Computed values

r2SCAN meta-GGA predicts that Li$_5$Ni$_2$Co$_3$O$_{10}$ (space group No. 2) (remark: the magnetic order is undecided) has a magnetic moment of 0.00 μB per atom.
r2SCAN+rVV10, against HSE06's band edges gives an As-on-Se substitution in ZnBe$_3$Se$_4$ (space group No. 121) a dopant acceptor ionization energy E$_A$ − E$_V$ of 1.09 eV and a depth of the defect's deepest level from the nearer band edge of 1.09 eV.
DFT-LDA predicts that Fe$_2$Ni$_6$P (space group No. 65) has a B$_0$ of 233 GPa.
r2SCAN meta-GGA predicts that ErPt5Ga2 (space group I4/mmm) has a B$_0$ of 197 GPa.
r2SCAN meta-GGA predicts that Sc$_5$As$_2$Se (space group No. 129) has a surface energy weighted by Wulff facet area fractions of 0.70 J/m², a Wulff area fraction of the main facet family of 52 %, an equilibrium morphology flatness of 2.25, a crystal elongation from the Wulff construction of 1, a sphericity of the Wulff shape of 0.80 and a formation energy at a particle size of 5 nm of -1.144 eV atom⁻¹.
r2SCAN meta-GGA gives Pb$_2$Al$_2$O$_5$ (space group No. 55) a shear modulus of elasticity of 24 GPa and a tensile modulus of 49 GPa.
r2SCAN meta-GGA predicts that ScNb2AlB4 (space group P63/mmc) has a B$_0$ of 202 GPa.
r2SCAN meta-GGA gives Mn$_2$TiO$_6$ (space group No. 58) a mean atomic volume of 9.6 A^3/atom.
HSE06 hybrid DFT gives Zn$_2$Sn$_2$As$_3$N (space group No. 5) a magnetic moment of 0.00 μB per atom.
r2SCAN meta-GGA gives a (311)-oriented Be$_3$GePN$_5$ surface (space group No. 5) (remark: may be polar) a specific surface energy of 2.69 J/m².
r2SCAN meta-GGA predicts that HfTa7Pt8Ga8 (space group F-43m) has a magnetic moment of 0.00 μB per atom.
HSEsol predicts that Ba$_{16}$CuAl$_6$NbSb$_8$S$_{40}$ (space group No. 1) has a magnetic moment of 0.00 μB per atom.
DFT (PBEsol) gives a (101)-oriented Ba$_2$Sc$_2$O$_5$ surface (space group No. 123) a specific surface energy of 0.79 J/m².
r2SCAN meta-GGA gives a neutral Zn vacancy in Zn21S20 (space group Cm) (Zn-rich) a defect formation energy of 0.53 eV.
BEEF-vdW gives NdScNi (space group Pnma) a mean atomic volume of 22.6 A^3/atom.
band alignment (HSE06, as a correction to r2SCAN+rVV10) predicts that the (001) surface of GeNb2Mo2S8 (space group Cmce) (against: TiO2) has a HSE06 conduction band minimum of the most stable surface referenced to the rutile TiO$_2$ CBM of 1.08 eV, an energy barrier for hole transfer from rutile-phase TiO$_2$ calculated with HSE06 of -3.34 eV and a HSE06 barrier height min(Φ$_e$, Φ$_h$) from TiO$_2$ (rutile) of -3.34 eV.